Calculated properties

r2SCAN+rVV10 predicts that C10H16N10OS2 [P-1, triclinic] has an occupation n_2p per N atom of 3.6, an occupied N 2p band center relative to the valence band maximum of -5.66 eV, an occupation n_3p per S atom of 4.4 and an occupied S 3p band center relative to the valence band maximum of -1.77 eV.

r2SCAN gives NdZnAsO [P4/nmm, tetragonal] an occupation n_4p per As atom of 4.5, an occupied As 4p band center relative to the valence band maximum of -2.60 eV, an occupation n_2p per O atom of 4.8 and an occupied O 2p band center relative to the valence band maximum of -3.87 eV.

r2SCAN+rVV10 predicts that Na2MnSe2 [Ibam, orthorhombic] has an occupation n_3d per Mn atom of 5.4, an occupied Mn 3d band center relative to the valence band maximum of -2.32 eV, an occupation n_4p per Se atom of 5.2 and an occupied Se 4p band center relative to the valence band maximum of -1.98 eV.

r2SCAN gives Hf2Fe9Al8 [R-3m, rhombohedral] an occupation n_5d per Hf atom of 3.2, a centre of gravity of the occupied Hf 5d states with respect to the Fermi energy of -2.49 eV, an occupation n_3d per Fe atom of 6.8, a centre of gravity of the occupied Fe 3d states with respect to the Fermi energy of -2.49 eV, an occupation n_3p per Al atom of 2.4 and a centre of gravity of the occupied Al 3p states with respect to the Fermi energy of -3.58 eV.

r2SCAN gives BaNiCuGe [R3m, rhombohedral] an occupation n_4s per Ge atom of 1.6, a centre of gravity of the occupied Ge 4s states with respect to the Fermi energy of -8.73 eV, an occupation n_4p per Ge atom of 3.7 and a centre of gravity of the occupied Ge 4p states with respect to the Fermi energy of -2.84 eV.

r2SCAN predicts that BaZnB2O5 [C2, monoclinic] has an occupation n_5p per Ba atom of 5.9, an occupied Ba 5p band center relative to the valence band maximum of -10.55 eV, an occupation n_3d per Zn atom of 9.9, an occupied Zn 3d band center relative to the valence band maximum of -4.32 eV, an occupation n_2p per B atom of 1.1 and an occupied B 2p band center relative to the valence band maximum of -4.80 eV.

r2SCAN predicts that Nb2Rh2GaSb [I-42d, tetragonal] has an occupation n_4p per Ga atom of 2.4, an occupied Ga 4p band center relative to the valence band maximum of -2.18 eV, an occupation n_5s per Sb atom of 1.4, an occupied Sb 5s band center relative to the valence band maximum of -10.38 eV, an occupation n_5p per Sb atom of 3.4 and an occupied Sb 5p band center relative to the valence band maximum of -3.76 eV.

r2SCAN predicts that Cu5Ga3 [Cmmm, orthorhombic] has an occupation n_3d per Cu atom of 9.7, a centre of gravity of the occupied Cu 3d states with respect to the Fermi energy of -3.66 eV, an occupation n_4s per Ga atom of 1.2, a centre of gravity of the occupied Ga 4s states with respect to the Fermi energy of -7.29 eV, an occupation n_4p per Ga atom of 2.7 and a centre of gravity of the occupied Ga 4p states with respect to the Fermi energy of -4.37 eV.

r2SCAN+rVV10 gives Tl2Sr2US6 [C2/m, monoclinic] an occupation n_6s per Tl atom of 1.9, an occupied Tl 6s band center relative to the valence band maximum of -3.58 eV, an occupation n_6p per Tl atom of 0.9, an occupation n_6d per U atom of 3.0, an occupation n_5f per U atom of 2.7 and an occupied U 5f band center relative to the valence band maximum of -0.97 eV.

r2SCAN predicts that LiMgIrCl6 [P-31c, trigonal] has an occupation n_5d per Ir atom of 7.4, an occupied Ir 5d band center relative to the valence band maximum of -2.20 eV, an occupation n_3p per Cl atom of 5.5 and an occupied Cl 3p band center relative to the valence band maximum of -3.25 eV.

r2SCAN gives ordered Mg0.75Zn0.25O [R-3m, rhombohedral] an occupation n_3d per Zn atom of 9.9, an occupied Zn 3d band center relative to the valence band maximum of -4.28 eV, an occupation n_2p per O atom of 5.5 and an occupied O 2p band center relative to the valence band maximum of -2.25 eV.

r2SCAN gives Tb4FeGa6Ge6 [Im-3m, cubic] an occupation n_5d per Tb atom of 2.4, a centre of gravity of the occupied Tb 5d states with respect to the Fermi energy of -3.28 eV, an occupation n_3d per Fe atom of 6.8, a centre of gravity of the occupied Fe 3d states with respect to the Fermi energy of -2.59 eV, an occupation n_4s per Ga atom of 1.1 and a centre of gravity of the occupied Ga 4s states with respect to the Fermi energy of -6.21 eV.

r2SCAN predicts that Pd8Ge2As [C2/m, monoclinic] has an occupation n_4s per As atom of 1.6, a centre of gravity of the occupied As 4s states with respect to the Fermi energy of -12.27 eV, an occupation n_4p per As atom of 3.4 and a centre of gravity of the occupied As 4p states with respect to the Fermi energy of -4.91 eV.

r2SCAN+rVV10 gives Ba2ZnScSe5 [Cmc21, orthorhombic] an occupation n_5p per Ba atom of 6.0, a centre of gravity of the occupied Ba 5p states with respect to the Fermi energy of -11.92 eV, an occupation n_3d per Zn atom of 10, a centre of gravity of the occupied Zn 3d states with respect to the Fermi energy of -6.23 eV, an occupation n_3d per Sc atom of 1.6 and an occupation n_4p per Se atom of 5.0.

r2SCAN predicts that URh6Si4 [P-6m2, hexagonal] has an occupation n_6d per U atom of 2.7, a centre of gravity of the occupied U 6d states with respect to the Fermi energy of -3.54 eV, an occupation n_5f per U atom of 2.9, a centre of gravity of the occupied U 5f states with respect to the Fermi energy of -0.99 eV, an occupation n_4d per Rh atom of 8.3 and a centre of gravity of the occupied Rh 4d states with respect to the Fermi energy of -3.24 eV.

r2SCAN gives MgPtGe [Pnma, orthorhombic] an occupation n_5d per Pt atom of 9.2, a centre of gravity of the occupied Pt 5d states with respect to the Fermi energy of -4.06 eV, an occupation n_4s per Ge atom of 1.6, a centre of gravity of the occupied Ge 4s states with respect to the Fermi energy of -9.24 eV, an occupation n_4p per Ge atom of 3.2 and a centre of gravity of the occupied Ge 4p states with respect to the Fermi energy of -4.09 eV.

r2SCAN+U gives SrCoTeO6 [C2, monoclinic] an occupation n_3d per Co atom of 6.9, an occupied Co 3d band center relative to the valence band maximum of -3.19 eV, an occupation n_5s per Te atom of 0.7, an occupied Te 5s band center relative to the valence band maximum of -9.02 eV, an occupation n_5p per Te atom of 1.2 and an occupied Te 5p band center relative to the valence band maximum of -5.08 eV.

r2SCAN gives Y2InSn [P21/m, monoclinic] an occupation n_4d per Y atom of 2.0, a centre of gravity of the occupied Y 4d states with respect to the Fermi energy of -1.65 eV, an occupation n_5s per In atom of 1.2, a centre of gravity of the occupied In 5s states with respect to the Fermi energy of -5.64 eV, an occupation n_5p per In atom of 2.4 and a centre of gravity of the occupied In 5p states with respect to the Fermi energy of -2.01 eV.

r2SCAN+U gives MnGaMoO6 [P42nm, tetragonal] an occupation n_3d per Mn atom of 4.7, an occupied Mn 3d band center relative to the valence band maximum of -4.83 eV, an occupation n_4s per Ga atom of 0.5, an occupied Ga 4s band center relative to the valence band maximum of -6.92 eV, an occupation n_4p per Ga atom of 0.7 and an occupied Ga 4p band center relative to the valence band maximum of -5.15 eV.

r2SCAN predicts that RbSi [P-43n, cubic] has an occupation n_4p per Rb atom of 6.0, an occupied Rb 4p band center relative to the valence band maximum of -12.15 eV, an occupation n_3p per Si atom of 3.1 and an occupied Si 3p band center relative to the valence band maximum of -1.66 eV.

r2SCAN gives HfRh5Zn2 [I4/mmm, tetragonal] an occupation n_5d per Hf atom of 2.8, a centre of gravity of the occupied Hf 5d states with respect to the Fermi energy of -2.92 eV, an occupation n_4d per Rh atom of 8.4, a centre of gravity of the occupied Rh 4d states with respect to the Fermi energy of -2.47 eV, an occupation n_3d per Zn atom of 10 and a centre of gravity of the occupied Zn 3d states with respect to the Fermi energy of -7.01 eV.

r2SCAN predicts that La8Rh2IrPt [P2/m, monoclinic] has an occupation n_5d per La atom of 2.0, a centre of gravity of the occupied La 5d states with respect to the Fermi energy of -1.97 eV, an occupation n_4f per La atom of 0.2, a centre of gravity of the occupied La 4f states with respect to the Fermi energy of -2.32 eV, an occupation n_4d per Rh atom of 8.3 and a centre of gravity of the occupied Rh 4d states with respect to the Fermi energy of -2.92 eV.

r2SCAN+rVV10 predicts that FrPH [P1, triclinic] has an occupation n_3p per P atom of 4.0, an occupied P 3p band center relative to the valence band maximum of -2.01 eV, an occupation n_1s per H atom of 1.1 and an occupied H 1s band center relative to the valence band maximum of -6.36 eV.

r2SCAN+rVV10 gives Pb2Bi2Te4S [P-3m1, trigonal] an occupation n_5s per Te atom of 1.8, an occupied Te 5s band center relative to the valence band maximum of -10.77 eV, an occupation n_5p per Te atom of 4.4, an occupied Te 5p band center relative to the valence band maximum of -2.24 eV, an occupation n_3p per S atom of 4.7 and an occupied S 3p band center relative to the valence band maximum of -2.64 eV.